Simulation summary

vdW-DF2 run on Ca2TeF2 (P-3m1), (11-20) in-plane biaxial strain of -0.5% (remark: doubtful) finished: hole mass (harmonic mean over directions) = 0.715 m_e
TM run on KHCl2 (R-3m) finished: hole mass (harmonic mean over directions) = 1.915 m_e
r2SCAN run on HfZrPtS6 (Cm) finished: hole mass (harmonic mean over directions) = 0.707 m_e
PBEsol run on Cs6H4ClF (C2/m) (remark: doubtful) finished: hole mass (harmonic mean over directions) = 1.433 m_e
r2SCAN run on BaGe7P10 (P1), with the lattice vectors of BaSi7P10 finished: hole mass (harmonic mean over directions) = 0.601 m_e
r2SCAN run on In2CN2O2 (P63/mmc) (remark: doubtful) finished: hole mass (harmonic mean over directions) = 1.399 m_e
PBEsol run on double perovskite LiLa2TaO6, at a pressure of 3 GPa (remark: doubtful) finished: hole mass (harmonic mean over directions) = 1.402 m_e
r2SCAN run on La5AgS8 (I-4), (100) in-plane biaxial strain of +1.6% (remark: doubtful) finished: hole mass (harmonic mean over directions) = 1.078 m_e
SG4 run on MgTiN2 (Pnma) finished: hole mass (harmonic mean over directions) = 0.400 m_e
r2SCAN+D3(BJ) run on C6H4S4 (P21/c), at a pressure of 6 GPa finished: hole mass (harmonic mean over directions) = 1.368 m_e
PBEsol run on Cs2MnF2Br4 (I4/mmm) (remark: doubtful) finished: hole mass (harmonic mean over directions) = 0.969 m_e
LDA+U run on VNO2Cl6 (Cmmm) (remark: doubtful) finished: hole mass (harmonic mean over directions) = 1.158 m_e